Crystal; Symmetry; System; Functional; Remark; Result
hexagonal gallium mononitride; -; complex of a gallium monovacancy and substitutional aluminum on the gallium site, charge -1, C1 symmetry, atom: the defect's Al, with 4 N as neighbours; r2SCAN; -; "single-atom (Einstein) wavenumber (stiffest axis, with all other atoms held) 507 cm-1; single-atom (Einstein) wavenumber (middle axis, with all other atoms held) 452 cm-1; single-atom (Einstein) wavenumber (softest axis, with all other atoms held) 435 cm-1"
diamond-cubic germanium; #227; complex of substitutional silicon and substitutional silicon, at the measured lattice, charge 0, D3d symmetry, atom: one of the defect's two Si, with 1 Si and 3 Ge as neighbours; r2SCAN; -; "single-atom (Einstein) wavenumber (stiffest axis, with all other atoms held) 353 cm-1; single-atom (Einstein) wavenumber (middle axis, with all other atoms held) 345 cm-1; single-atom (Einstein) wavenumber (softest axis, with all other atoms held) 344 cm-1"
wurtzite aluminium nitride; -; complex of substitutional oxygen on the nitrogen site and substitutional gallium on the aluminum site, charge -1, C1 but nearly Cs symmetry, atom: the defect's O, with 3 Al as neighbours; r2SCAN; -; "single-atom (Einstein) wavenumber (stiffest axis, with all other atoms held) 666 cm-1; single-atom (Einstein) wavenumber (middle axis, with all other atoms held) 585 cm-1; single-atom (Einstein) wavenumber (softest axis, with all other atoms held) 376 cm-1"
3C-carborundum; #216; silicon self-interstitial, 3C polytype, charge +4, Td symmetry, atom: the defect's Si, with 4 C and 6 Si as neighbours; HSE06 at r²SCAN's lattice; -; single-atom (Einstein) wavenumber (stiffest axis, with all other atoms held) 564 cm-1
hexagonal La2O3; P-3m1; Si on La's site, charge +1, nearly C3v symmetry, atom: the defect's Si, with 4 O as neighbours; r2SCAN; -; "single-atom (Einstein) wavenumber (stiffest axis, with all other atoms held) 648 cm-1; single-atom (Einstein) wavenumber (middle axis, with all other atoms held) 644 cm-1; single-atom (Einstein) wavenumber (softest axis, with all other atoms held) 574 cm-1"
B1 magnesium monoxide; -; complex of substitutional fluorine on the oxygen site and substitutional boron on the magnesium site, charge +2, Cs symmetry, atom: the defect's B, with 3 O and 3 Mg as neighbours; r2SCAN; -; "single-atom (Einstein) wavenumber (stiffest axis, with all other atoms held) 1026 cm-1; single-atom (Einstein) wavenumber (middle axis, with all other atoms held) 1003 cm-1; single-atom (Einstein) wavenumber (softest axis, with all other atoms held) 657 cm-1"
hafnium zirconate (HfZrO4); #7; complex of an oxygen monovacancy and substitutional carbon on the oxygen site, polar orthorhombic phase, Hf and Zr in alternate (001) planes, charge +2, at a 3-fold site of O, C1 symmetry, atom: the defect's C, with 1 O, 1 Zr and 2 Hf as neighbours; r2SCAN; -; "single-atom (Einstein) wavenumber (stiffest axis, with all other atoms held) 786 cm-1; single-atom (Einstein) wavenumber (middle axis, with all other atoms held) 505 cm-1; single-atom (Einstein) wavenumber (softest axis, with all other atoms held) 411 cm-1"
sinoite (disilicon dinitride oxide); -; complex of substitutional fluorine on the oxygen site and substitutional aluminum on the silicon site, charge 0, C1 symmetry, atom: the defect's Al, with 3 N and 1 F as neighbours; RPBE at r²SCAN's lattice; -; single-atom (Einstein) wavenumber (stiffest axis, with all other atoms held) 568 cm-1
zinc-blende indium monophosphide; -; complex of substitutional oxygen on the phosphorus site and substitutional beryllium on the indium site, charge 0, C3v symmetry, atom: the defect's O, with 3 In as neighbours; r2SCAN; -; "single-atom (Einstein) wavenumber (stiffest axis, with all other atoms held) 399 cm-1; single-atom (Einstein) wavenumber (middle axis, with all other atoms held) 399 cm-1; single-atom (Einstein) wavenumber (softest axis, with all other atoms held) 219 cm-1"
monoclinic zirconium(IV) oxide; -; substitutional lithium on the zirconium site, charge -3, C1 symmetry, atom: the defect's Li, with 4 O as neighbours; PBEsol at r²SCAN's lattice; -; single-atom (Einstein) wavenumber (stiffest axis, with all other atoms held) 368 cm-1
theta-aluminum(III) oxide; -; complex of an aluminum monovacancy and substitutional nitrogen on the oxygen site, charge +4, at a 3-fold site of O, Cs symmetry, atom: the defect's N, with 3 O as neighbours; r2SCAN; the structure may be metastable in r2SCAN; "single-atom (Einstein) wavenumber (stiffest axis, with all other atoms held) 1227 cm-1; single-atom (Einstein) wavenumber (middle axis, with all other atoms held) 1222 cm-1; single-atom (Einstein) wavenumber (softest axis, with all other atoms held) 663 cm-1"
zinc-blende GaP; F-43m; N on P's site next to O on P's site, charge +1, Cs symmetry, atom: the defect's O, with 3 Ga as neighbours; r2SCAN; -; "single-atom (Einstein) wavenumber (stiffest axis, with all other atoms held) 406 cm-1; single-atom (Einstein) wavenumber (middle axis, with all other atoms held) 400 cm-1; single-atom (Einstein) wavenumber (softest axis, with all other atoms held) 261 cm-1"
C; Fd-3m; O on C's site next to Sn on C's site, charge +1, Cs symmetry, atom: the defect's O, with 2 C and 1 Sn as neighbours; RPBE at r²SCAN's lattice; -; single-atom (Einstein) wavenumber (stiffest axis, with all other atoms held) 878 cm-1
zinc-blende GaAs; F-43m; Be on Ga's site next to S on As's site, charge 0, C3v symmetry, atom: the defect's S, with 1 Be and 3 Ga as neighbours; r2SCAN; -; "single-atom (Einstein) wavenumber (stiffest axis, with all other atoms held) 243 cm-1; single-atom (Einstein) wavenumber (middle axis, with all other atoms held) 242 cm-1; single-atom (Einstein) wavenumber (softest axis, with all other atoms held) 224 cm-1"